Calculated properties

ScRh7 (Fm-3m) by r2SCAN → interband ε2 (3 eV) 13, interband ε2 (5 eV) 7.2
Y3MgAl2 (P-3m1) by r2SCAN → interband ε2 (0.5 eV) 20, interband ε2 (0.75 eV) 12, interband ε2 (1 eV) 12, interband ε2 (1.25 eV) 25, interband ε2 (1.5 eV) 30, interband ε2 (2 eV) 28
La3IrC4 (C2/m) by r2SCAN → interband ε2 (3 eV) 9.8, interband ε2 (5 eV) 6.1
CsCo2P2 (I4/mmm) by r2SCAN → interband ε2 (3 eV) 5.7, interband ε2 (5 eV) 4.2
Ba3Zn3Al (Cmcm) by r2SCAN → interband ε2 (3 eV) 7.5, interband ε2 (5 eV) 4.0
LaMgPd2Al (P4/nmm) by r2SCAN → interband ε2 (3 eV) 6.8, interband ε2 (5 eV) 4.8
LiMgPdSn-type MnFeCoSi by r2SCAN → interband ε2 (0.5 eV) 42, interband ε2 (0.75 eV) 51, interband ε2 (1 eV) 22, interband ε2 (1.25 eV) 21, interband ε2 (1.5 eV) 21, interband ε2 (2 eV) 16
Ga3AsTe3 (Cm) by r²SCAN+rVV10 → interband ε2 (0.5 eV) 0.41, interband ε2 (0.75 eV) 0.60, interband ε2 (1 eV) 1.1, interband ε2 (1.25 eV) 1.6, interband ε2 (1.5 eV) 1.9, interband ε2 (2 eV) 4.4
ScPt4Al3 (R-3m) by r2SCAN → interband ε2 (0.5 eV) 52, interband ε2 (0.75 eV) 42, interband ε2 (1 eV) 50, interband ε2 (1.25 eV) 37, interband ε2 (1.5 eV) 26, interband ε2 (2 eV) 15
CoGaGe (P4/nmm) by r2SCAN → interband ε2 (3 eV) 16, interband ε2 (5 eV) 16
La2Cu2SnGe (P-6m2) by r2SCAN → interband ε2 (3 eV) 12, interband ε2 (5 eV) 9.1
Mg3Ag13 (P4mm) by r2SCAN → interband ε2 (0.5 eV) 151, interband ε2 (0.75 eV) 40, interband ε2 (1 eV) 13, interband ε2 (1.25 eV) 6.0, interband ε2 (1.5 eV) 3.2, interband ε2 (2 eV) 1.3
AgF (Pm-3m) by r2SCAN → interband ε2 (3 eV) 2.0, interband ε2 (5 eV) 1.8
LaSe2S (Cmcm) by r²SCAN+rVV10 → interband ε2 (0.5 eV) 34, interband ε2 (0.75 eV) 7.0, interband ε2 (1 eV) 3.0, interband ε2 (1.25 eV) 2.1, interband ε2 (1.5 eV) 1.6, interband ε2 (2 eV) 1.3
NiPdPt (Cmcm) by r2SCAN → interband ε2 (3 eV) 13, interband ε2 (5 eV) 4.6
ordered Mg0.5Zn0.5Ag (Fm-3m) by r2SCAN → interband ε2 (0.5 eV) 42, interband ε2 (0.75 eV) 8.7, interband ε2 (1 eV) 3.3, interband ε2 (1.25 eV) 1.6, interband ε2 (1.5 eV) 0.87, interband ε2 (2 eV) 1.6